DFT results

We ran DD-r2SCANH with spin-orbit coupling on thallium selenite (space group P3̄) and found that its excess of the least direct gap over the band gap by DD-r2SCANH is 0.21 eV.
We ran DD-r2SCANH with spin-orbit coupling on LuScH₂O₂ (space group P4̄m2) and found that its excess of the least direct gap over the band gap by DD-r2SCANH is 0.54 eV.